DFT results

Q: What does DFT (r2SCAN) give for Rb2Bi2(SeO3)3F2 [Cm]?
A: The specific heat at constant volume at 298 K is 0.366 J g⁻¹ K⁻¹.

Task: estimate the r2SCAN and r2SCAN+rVV10 result for Mg(H2PO4)2·2H2O [P21/c].
Answer: static dielectric constant ε0 5.1

Task: estimate the DFT (r2SCAN) result for SrScSi4N7 [P63mc] (remark: signs depend on the cell's orientation).
Answer: piezoelectric coefficient d15 0.0 pC/N, piezoelectric coefficient d31 -0.4 pC/N and piezoelectric coefficient d33 0.6 pC/N

Q: What does DFT (r2SCAN) give for lutetium gallium garnet (Lu3Ga5O12) [Ia-3d]?
A: The average phonon frequency of the Lu atoms is 127 1/cm, the average phonon frequency of the Ga atoms is 253 1/cm and the average phonon frequency of the O atoms is 465 1/cm.